Compound  Symmetry  Functional  Result
Zr2CrN3  Immm  GGA-PBEsol  density of states within about 0.2 eV of the Fermi level 0.313 states/eV per atom; spin polarisation near the Fermi level -15.63 %; largest spin moment on one atom 2.247 μB
V8Cr3W  C2/m  HSE06 hybrid DFT  energy of formation 0.2 eV per atom